Computed values

Formula  System  Theory  Remark  Result
a-Ga-Zn-O (cation ratio Ga:Zn = 5:1)  O atom (bonded to 2 Ga and 1 Zn; 3.09 Å from the defect) at an O vacancy holding one H (charge +1; as H on metal; the missing O was bonded to 3 Ga; nearest metals Ga at 1.7 Å, Ga at 1.8 Å, Ga at 2.6 Å, Ga at 3.3 Å and Ga at 3.4 Å)  r²SCAN  such values missed their lab check; a learned potential made the glass; includes a lasting rearrangement of the glass  quadrupole coupling C_Q of ¹⁷O 5.17 MHz; field-gradient asymmetry η 0.75
a-Ga-Zn-O (cation ratio Ga:Zn = 1:1)  O atom (bonded to 2 Ga and 2 Zn; to 1 Ga and 2 Zn without the defect; 2.93 Å from the defect) at an O vacancy (charge 0; the missing O was bonded to 3 Ga; nearest metals Ga at 1.6 Å, Ga at 1.7 Å, Ga at 2.4 Å, Zn at 3.0 Å and Zn at 3.4 Å)  LAK on r2SCAN geometries  such values missed their lab check; a learned potential made the glass  quadrupole coupling C_Q of ¹⁷O -1.98 MHz